We ran r²SCAN on the monoclinic Sr₂PdAg (010) surface (P2₁/m) (d_slab = 6.9 Å) and found that its work function is 2.84 eV. When the monoclinic RuAsSe (001) surface (P2₁/c) (d_slab = 8.5 Å) is calculated with revTPSS (remark: doubtful: a missing or small moment may come from starting with too little spin, or none), the work function is 4.82 eV. When the cubic MoZn₃ (111) surface (Pm-3m) (d_slab = 4.4 Å) is calculated with r²SCAN, the work function is 4.39 eV. When the monoclinic La₂PdIn₂ (110) surface (C2/m) (d_slab = 11.2 Å) is calculated with optPBE-vdW, the work function is 3.16 eV. We ran mTASK on the (010) surface of InGa2P2Sb (Imm2) (6.2 Å film) (remark: doubtful) and found that its work function is 4.39 eV. We ran r²SCAN+rVV10 on the (110) surface of Y5Ru4Ni (P4/mmm) (9.5 Å film) and found that its work function is 3.66 eV. When a (0001) thin film of Sc₃Zr (approx. thickness 8 Å, Lu instead of the outermost Sc) is calculated with HSE06, the work function is 3.93 eV. When the monoclinic Ni₃In₄ (001) surface (C2/m) (d_slab = 14.7 Å) is calculated with r²SCAN, the work function is 4.22 eV. We ran r²SCAN+SOC on the orthorhombic TaNb₂Mo₃ (010) surface (Cmm2) (d_slab = 11.4 Å) and found that its work function is 4.58 eV. When the monoclinic Ti₈Ir₂Ga (110) surface (C2/m) (d_slab = 12.3 Å) is calculated with HSE06, the work function is 3.42 eV. We ran vdW-DF3-opt1 on the tetragonal Ta₅W (101) surface (P4/mmm) (d_slab = 12.4 Å) and found that its work function is 4.03 eV. When the (110) surface of MgCu2In (Fm-3m) (11.1 Å film) is calculated with MS-PBEl, the work function is 4.11 eV. We ran r²SCAN on the (100) surface of ScNbSi (P4/nmm) (3.8 Å film) and found that its work function is 3.33 eV. We ran N12 on the tetragonal SrZn₂GeSi (100) surface (I4mm) (d_slab = 8.7 Å) and found that its work function is 3.09 eV. We ran PBEsol on the trigonal Ir₅Pd (10-10) surface (P-3m1) (d_slab = 9.4 Å) and found that its work function is 5.35 eV. We ran LDA on the monoclinic Sn₃TeSe₃ (001) surface (P2₁/m) (d_slab = 11.6 Å) and found that its work function is 4.83 eV.